Calculated properties

r²SCAN+rVV10 gives hexagonal Ba1 Mn1 Se3 [P6$_3$/mmc] a mean Bader charge (Ba) of 1.51 e, a mean Bader charge (Mn) of 1.16 e and a mean Bader charge (Se) of -0.89 e.
r2SCAN gives tetragonal O7 Sn2 Sr3 [I4/mmm] an electron mass (in the ab plane) of 0.31 m_e and an electron mass (along c) of 0.48 m_e.
r2SCAN predicts that Sc2Rh4ZnAl [P4/mmm] (remark: metallic, and in good metals electrons carry most of the heat) has a bulk over shear modulus of 2.20, a longitudinal sound speed of 5.78 km/s, a transverse sound speed of 3.08 km/s, a mean sound speed of 3.44 km/s, a Debye temperature of 417 K and a minimum lattice thermal conductivity of 1.1 W/(m K).
r2SCAN predicts that Pr2Fe2O3S2 [I4/mmm] has a largest spin moment within a sphere without 4f moments of 3.20 μB and a best other order less best altermagnet of -46 meV per magnetic atom.